First-principles data

a-InGaZnO4 (cooled at 270 K/ps) with interstitial H, mean across sites / r2SCAN + transition-state theory (remark: a learned potential made the glass; not checked against measurements) / lg(k/s⁻¹) of the lowest-barrier H⁺ hop to a different O at 100 °C, charge state +1 5.0 / lg(k/s⁻¹) of the lowest-barrier H⁺ hop to a different O at 250 °C, charge state +1 7.3 / lg(k/s⁻¹) of the lowest-barrier H⁺ hop to a different O at 400 °C, charge state +1 8.6
two H at a single O vacancy site in Ga2O3 in the amorphous phase, mean across sites / HSE06 + transition-state theory with r2SCAN prefactors (remark: a learned potential made the glass; not checked against measurements) / common logarithm of the lowest-barrier rate per second for two H on metal sites combining into H2, q = 0, 100 °C -5.3 / common logarithm of the lowest-barrier rate per second for two H on metal sites combining into H2, q = 0, 250 °C -0.1 / common logarithm of the lowest-barrier rate per second for two H on metal sites combining into H2, q = 0, 400 °C 2.9
an interstitial H2 molecule in amorphous In-Ga-Zn oxide (In:Ga:Zn = 5:1:3), mean over sites beside voids / HISS + transition-state theory with r2SCAN prefactors (remark: a learned potential made the glass; not checked against measurements) / decimal logarithm of the lowest-barrier H2 hopping rate per second at 100 °C, charge 0 -4.5 / decimal logarithm of the lowest-barrier H2 hopping rate per second at 250 °C, charge 0 0.3 / decimal logarithm of the lowest-barrier H2 hopping rate per second at 400 °C, charge 0 3.0